DFT results

When an N atom (bonded to 2 C and Si, and to Hf of the surface) of intact adsorbed SiMe3(NMe2) on hydroxylated (-111) face of monoclinic-phase HfO2 bearing 2.3 terminal and 2.3 bridging OH groups per square nanometer (0.76 nm⁻² coverage) is calculated with r2SCAN ΔSCF on r2SCAN+rVV10 geometries (remark: its lab check passed, but had no case like this), the core-level N 1s binding energy (from the vacuum level of the adsorbate-free surface, calibrated to one measured line) is 404.13 eV.
When an N atom (bonded to 2 H and C) of intact adsorbed aniline on clean c-TaN(100) with a distorted structure (0.65 nm⁻² coverage) is calculated with PBEsol ΔSCF on r2SCAN+rVV10 geometries (remark: its lab check passed, but had no case like this; the thin slab distorts; the surface is metastable, as it has a lower form; the slab is probably too thin, so it may be 0.4 eV off), the core-level N 1s binding energy (from the Fermi level, calibrated to one measured line) is 400.15 eV and the core-level N 1s binding-energy shift (relative to the substrate's own line) is 1.51 eV.
We ran r2SCAN ΔSCF on r2SCAN+rVV10 geometries on an N atom (bonded to C and N, and to 2 Mo of the surface) of intact adsorbed benzotriazole on adsorbate-free Mo(110) (0.89 nm⁻² coverage) (remark: its lab check passed, but had no case like this) and found that its core-level N 1s binding energy (from the Fermi level, calibrated to one measured line) is 399.40 eV.
We ran RPBE ΔSCF on r2SCAN+rVV10 geometries on an N atom (bonded to 3 H, and to Si of the surface) of intact adsorbed NH3 on clean Si-Co-Si trilayer-terminated CoSi2(111) (0.91 nm⁻² coverage) (remark: its lab check passed, but had no case like this) and found that its core-level N 1s binding energy (from the Fermi level, calibrated to one measured line) is 401.21 eV.
We ran RPBE ΔSCF on r2SCAN+rVV10 geometries on an N atom (in H3N2; bonded to H and N, and to 2 Ir of the surface) of the adsorbed product of the step N2H4 → NHNH2* + H* (N2H4 dissociates at a bond to H) on bare Ir(111) (coverage 0.98 per nm²) (remark: the product may have lower forms) and found that its core-level N 1s binding energy (from the Fermi level, calibrated to one measured line) is 399.70 eV.
We ran r2SCAN ΔSCF on r2SCAN+rVV10 geometries on an N atom (in C6H15NSi; bonded to 2 C and Si) of reacted SiH3(NiPr2) (split into C6H15NSi (on Al and Ru) and 2 × H (on Ru)) on bare RuAl(110) surface (1.00 nm⁻² coverage) (remark: its lab check passed, but had no case like this; other products may be lower) and found that its core-level N 1s binding energy (from the Fermi level, calibrated to one measured line) is 398.23 eV.
When an N atom (in C4H13N2Si; bonded to 2 C and Si; one of 2 alike) of the adsorbed product of the step Si-H* + SiH(NMe2)3 → Si-SiH(NMe2)2* + HNMe2 on 2×1-reconstructed Si(100) slab with both atoms of every dimer singly H-terminated (0.85 nm⁻² coverage) is calculated with HSE06 ΔSCF on r2SCAN+rVV10 geometries (remark: its lab check passed, but had no case like this; the product may have lower forms), the core-level N 1s binding energy (from the vacuum level of the adsorbate-free surface, calibrated to one measured line) is 402.89 eV.
We ran r2SCAN ΔSCF on r2SCAN+rVV10 geometries on a surface N atom (bonded to 3 Si, and to Hf of the adsorbate; 1.2 Å below the adsorbate-free surface's top heavy atom) beside the adsorbed product of the step N-H* + N-Hf(NMe2)3* → (N)2Hf(NMe2)2* + HNMe2 (earlier: Hf(NMe2)4 binds at N-H and loses NMe2 as HNMe2) on β-Si3N4(0001) with 6.0 NH2 and 6.0 NH per nm² (coverage 0.67 per nm²) (remark: its lab check passed, but had no case like this; the product may have lower forms) and found that its core-level N 1s binding energy (from the vacuum level of the adsorbate-free surface, calibrated to one measured line) is 400.72 eV, its core-level N 1s binding-energy shift (relative to the substrate's own line) is 0.30 eV, its initial-state part of the N 1s shift (relative to the substrate's own line) is 0.29 eV and its final-state (screening) part of the N 1s shift (relative to the substrate's own line) is 0.01 eV.
When an N atom (in N2; bonded to N, and to Ti of the surface) of reacted N2O (split into N2 (on Ti) and O (on Ti)) on bare TiN(100) surface (0.86 nm⁻² coverage) is calculated with r2SCAN ΔSCF on r2SCAN+rVV10 geometries (remark: its lab check passed, but had no case like this; other products may be lower), the core-level N 1s binding energy (from the Fermi level, calibrated to one measured line) is 400.40 eV, the core-level N 1s binding-energy shift (relative to the substrate's own line) is 3.18 eV, the initial-state part of the N 1s shift (relative to the substrate's own line) is 3.08 eV and the final-state (screening) part of the N 1s shift (relative to the substrate's own line) is 0.10 eV.
When an N atom (in C12H33N4Ti; bonded to 2 C and Ti; N-C 1.45 to 1.46 Å, N-Ti 1.90 Å; one of 2 alike) of reacted Ti(NEtMe)4 (turned into C12H33N4Ti (with H from the slab, on O)) on α-cristobalite SiO2(101) with 4.9 single silanols per nm² (coverage 0.61 per nm²) is calculated with PBEsol ΔSCF on r2SCAN+rVV10 geometries (remark: its lab check passed, but had no case like this; other products may be lower), the core-level N 1s binding energy (from the vacuum level of the adsorbate-free surface, calibrated to one measured line) is 403.07 eV.
When an N atom (in C4H12N2Sn; bonded to 2 C and Sn) of reacted Sn(NMe2)4 (split into C4H12N2Sn (on W) and 2 × C2H6N (on W)) on adsorbate-free W(110) (0.88 nm⁻² coverage) is calculated with PBEsol ΔSCF on r2SCAN+rVV10 geometries (remark: its lab check passed, but had no case like this; other products may be lower; the hole is probably overscreened in this small cell; a charge-transfer final state, so the main line may lie higher), the core-level N 1s binding energy (from the Fermi level, calibrated to one measured line) is 398.05 eV.
We ran r2SCAN ΔSCF on HSE06 geometries on the mean line of the regular N atoms inside the Al0.25Ga0.75N in a stack of SiO2 on the polar faces of Al0.25Ga0.75N (remark: one small model of the interface) and found that its core-level N 1s binding energy (from the valence band maximum of Al0.25Ga0.75N, calibrated to one measured line) is 395.46 eV.
We ran PBEsol ΔSCF on r2SCAN+rVV10 geometries on an N atom (in C10H31N5Ta, which has no bond to the surface; bonded to 2 C and Ta; N-C 1.45 Å, N-Ta 1.99 Å; one of 3 alike) of reacted Ta(NMe2)5 (turned into C10H31N5Ta (with H from the slab, with no bond to the surface)) on Ru(0001) slab with H adatoms in threefold fcc sites at full monolayer coverage (0.99 nm⁻² coverage) (remark: its lab check passed, but had no case like this; other products may be lower; the hole is probably overscreened in this small cell; a charge-transfer final state, so the main line may lie higher) and found that its core-level N 1s binding energy (from the Fermi level, calibrated to one measured line) is 400.06 eV.
We ran RPBE ΔSCF on r2SCAN+rVV10 geometries on an N atom (bonded to 3 C, and to Ti of the surface) of intact adsorbed NMe3 on bare C54-phase TiSi2(001) (0.64 nm⁻² coverage) (remark: its lab check passed, but had no case like this; the thin slab distorts; the surface is metastable, as it has a lower form) and found that its core-level N 1s binding energy (from the Fermi level, calibrated to one measured line) is 400.74 eV.
When a surface N atom (bonded to 2 H and Ga, and to Mo of the adsorbate; 0.2 Å above the adsorbate-free surface's top heavy atom) beside the adsorbed product of the step N-H* + MoO2Cl2 → N-MoO2Cl* + HCl on GaN(10-10) with coadsorbed NH2 and H, one on each first-layer Ga and N atom, respectively (1.01 nm⁻² coverage) is calculated with PBEsol ΔSCF on r2SCAN+rVV10 geometries (remark: its lab check passed, but had no case like this; the product may have lower forms), the core-level N 1s binding energy (from the vacuum level of the adsorbate-free surface, calibrated to one measured line) is 402.81 eV and the core-level N 1s binding-energy shift (relative to the substrate's own line) is 1.57 eV.
When an N atom (in C6H18N3Zr; bonded to 2 C and Zr, and to Zn of the surface; one of 2 alike) of the adsorbed product of the step O-H* + Zr(NMe2)4 → O-Zr(NMe2)3* + HNMe2 on hydroxylated w-ZnO(0001) with a bridging OH coverage of 5.6 nm⁻² (0.92 nm⁻² coverage) is calculated with PBEsol ΔSCF on r2SCAN+rVV10 geometries (remark: its lab check passed, but had no case like this; the slab has an unscreened polarization field; the slab's own field lowers the top's lines by roughly 0.2 eV against the substrate's; the product may have lower forms), the core-level N 1s binding energy (from the vacuum level of the adsorbate-free surface, calibrated to one measured line) is 401.11 eV.